Task: estimate the r²SCAN result for Ni substituting for Cd in wurtzite CdS [P63mc] (1 in 18).
Answer: a-axis lattice constant 4.140 Å, c 6.712 Å, average distance from the dopant site to its 4 nearest neighbors 2.306 Å and ΔV<sub>atom</sub>/V<sub>atom</sub> -1.925 %

Task: estimate the r2SCAN+D4 result for an ultrathin sheet of LaH<sub>2</sub>Cl [R-3m] (3-layer-thick film).
Answer: conduction-band effective mass 1.72 m0

Task: estimate the HSEsol result for the (110) surface of Ni3Te2Se4 [C2/m] (3.6 Å film).
Answer: work function φ 4.83 eV

Task: estimate the r²SCAN result for Mn<sub>Fe</sub> (12-fold site) in Fe<sub>5</sub>GaP [P4/mmm] (substituted fraction x = 1/20).
Answer: a-axis lattice constant 3.644 Å, c 6.476 Å, average distance from the dopant site to its 12 nearest neighbors 2.595 Å and ΔV<sub>atom</sub>/V<sub>atom</sub> -0.108 %

Task: estimate the rev-vdW-DF2 result for the (100) surface of Sr4Au2N [I4/mmm] (5.1 Å film) (remark: doubtful: it includes the strain energy of another functional's geometry).
Answer: γ<sub>surf</sub> 0.54 J/m2

Task: estimate the GGA-PBEsol result for RuPt2CuAl2 [P-4m2].
Answer: mean density of states in a window of roughly ±0.4 eV centred on E<sub>F</sub> 0.716 states/eV per atom

Task: estimate the vdW-DF-cx result for Nb<sub>3</sub>CN<sub>2</sub> (110) [P2<sub>1</sub>] (8.8 Å thick).
Answer: mean density of states in a window of roughly ±0.2 eV centred on E<sub>F</sub> 0.530 states/eV per atom

Task: estimate the r²SCAN result for In<sub>Pb</sub> (site 2 of 2) in Pb<sub>2</sub>TiSnO<sub>6</sub> [R3] (substituted fraction x = 1/8).
Answer: a-axis lattice constant 5.356 Å and c 19.61 Å

Q: What does GGA-PBEsol give for neutral Pd<sub>Mg</sub> in Mg<sub>2</sub>ScPd<sub>3</sub> [P4/mmm] (24-atom cell, μ<sub>i</sub> = μ<sub>i</sub>(pure element))?
A: The formation energy is 0.58 eV.

Task: estimate the r²SCAN result for Mg<sub>3</sub>Ga (11-20) [P-6m2] (7.9 Å thick).
Answer: calculated VBM–CBM gap 0.00 eV

Q: What does HSE06 give for Ni<sub>8</sub>N (111) [Fm-3m] (8.2 Å thick) (remark: doubtful: the cells may be in different spin or electronic states, so their differences needn't come from the stated change)?
A: The work function φ is 4.37 eV.

Q: What does HSE06 give for Zr<sub>3</sub>IrRh<sub>2</sub>Zn<sub>3</sub> (10-10) [P-62m] (6.3 Å thick)?
A: The calculated VBM–CBM gap is 0.00 eV.